Calculations on MoTi3Si4 in Pm (-4.5% biaxial strain in the (001) plane) with PBEsol yield an average volume per atom of 13.7 Å³/atom.